| Compound | Space group | System | expt. | Functional | Remark | Result |
|---|---|---|---|---|---|---|
| 6H-ZnS | P63mc | neutral Zn vacancy (site 3 of 3), 36-atom cell, S-rich | - | MACE-MPA-0 (machine-learned potential) | - | energy of formation 2.32 eV |
| W<sub>6</sub>Mo | C2/m, monoclinic | - | - | DFT-PBEsol | - | cell volume per atom 15.6 Å^3/atom |
| ZrTi2N3 | P-3m1 | neutral N vacancy (next to 3 Ti and 3 Zr), 24-atom cell, from the pure elements | - | DFT-PBEsol | - | energy of formation 3.21 eV |
| Mg<sub>4</sub>P<sub>2</sub>Se | P4/mmm, tetragonal | Sb-for-Mg substitution (next to 2 P and 2 Se), 1 in 16 | - | DFT-PBEsol | - | density of states within about 0.4 eV of the Fermi energy 0.335 states/eV per atom |
| 1T-CrTe<sub>2</sub> | P-3m1, trigonal | atomically thin sheet, 4 layers | - | rev-vdW-DF2 | - | density of states within about 0.2 eV of the Fermi energy 0.551 states/eV per atom; spin polarization near E<sub>F</sub> 51.40 %; maximum local spin moment 2.698 Bohr magnetons |
| (010) CdZn<sub>4</sub>S<sub>4</sub>Te surface | R3m, rhombohedral | 4.0 Å film | - | DFT-PBEsol | - | valence band maximum below the vacuum level 6.01 eV |
| In<sub>2</sub>BAlN<sub>4</sub> | I-4, tetragonal | - | - | DFT (r2SCAN) | - | cell volume per atom 11.2 Å^3/atom |
| K2PtCl4 (potassium tetrachloroplatinate) | P4/mmm, tetragonal | point defect Se_Cl, 1 out of 16 | - | DFT (r2SCAN) | - | net spin magnetic moment per cell 1 Bohr magnetons; maximum local spin moment 0.308 Bohr magnetons |
| GaBAsSb | R3m, rhombohedral | neutral As on the Sb site, 28-atom cell, from the pure elements | - | MACE-MPA-0 (machine-learned potential) | - | energy of formation 0.03 eV |
| (11-20) Si<sub>3</sub>GeSn<sub>2</sub> surface | P3m1, trigonal | 8.3 Å film, hydrogen-capped | - | DFT-PBEsol | - | centre-to-centre vertical distance between the film's highest and lowest atoms other than hydrogen 6.359 angstrom; minimum pair distance r<sub>min</sub> (H atoms omitted) 2.340 angstrom |
| W<sub>3</sub>MoSTe<sub>7</sub> | Pm, monoclinic | - | - | SevenNet-0 (machine-learned potential) | doubtful: it includes the strain energy of another functional's geometry | E<sub>form</sub> -0.24 eV per atom |
| (001) Ca<sub>2</sub>InN surface | Cmcm, orthorhombic | 5.0 Å film | - | DFT (r2SCAN) | doubtful | DOS at the Fermi level 0.423 states/eV per atom |
| PbHfSi<sub>3</sub>O<sub>9</sub> | P-6c2, hexagonal | - | - | DFT (LDA) | doubtful: it includes the strain energy of another functional's geometry | E<sub>form</sub> -3.06 eV per atom |
| Heusler Co2MnSi | Fm-3m | In substituting for Si, 1 in 8 | - | DFT-PBEsol | - | a-axis lattice constant 5.601 angstrom; average distance from the dopant site to its 8 nearest neighbors 2.532 angstrom; ΔV<sub>atom</sub>/V<sub>atom</sub> 2.228 % |
| InGaTe2 | P63mc | sheet, 3 layers | - | optB86b-vdW | - | computed band-gap energy 0.62 eV |
| (001) CoCu<sub>2</sub> surface | I4/mmm, tetragonal | 16.9 Å film | - | RPBE | doubtful: it includes the strain energy of another functional's geometry | specific surface energy 1.26 J m⁻² |
| TiSi<sub>2</sub> | - | thin film exposing the (001) face, about 9 Å thick, with Zr for the outermost Ti | - | DFT (LDA) | - | density of states within about 0.2 eV of the Fermi energy 0.619 states/eV per atom |
| CdZrN2 | R-3m | - | - | DFT-PBEsol | - | lowest ω<sub>opt</sub>(Γ) (< 0 if imaginary) 72.47 1/cm |
| (110) ZrSi<sub>2</sub> surface | Fddd, orthorhombic | 6.6 Å film | - | DFT-PBE | - | specific surface energy 1.96 J m⁻² |
| (001) alpha-Cr surface | - | 9.8 Å film | Cr (Im-3m): mean surface energy 2.3 J/m² (solid at melting point) | MEAM (force field) | - | specific surface energy 2.36 J m⁻² |
| (010) ordered Zr<sub>0.5</sub>Ti<sub>0.5</sub>O<sub>2</sub> surface | P2<sub>1</sub>/m, monoclinic | 3.6 Å film | - | DFT-PBEsol | - | electron affinity 4.16 eV |
| GeSe<sub>2</sub> | P-3m1, trigonal | P-for-Se substitution, 5.56% P | - | DFT (LDA) | - | density of states within about 0.4 eV of the Fermi energy 0.364 states/eV per atom |
| (11-20) CuZn surface | R-3m, rhombohedral | 5.3 Å film | - | DFT-PBE | - | density of states within about 0.2 eV of the Fermi energy 0.320 states/eV per atom |
| Rb<sub>2</sub>Tl<sub>2</sub>BrCl<sub>5</sub> | I4mm, tetragonal | - | - | DFT-PBEsol | - | density 3.998 g/cm^3; mean nearest-neighbour distance 2.809 angstrom; a-axis lattice constant 7.805 angstrom; c lattice constant 11.41 angstrom; average distance from Rb to its 12 nearest neighbors 3.959 angstrom |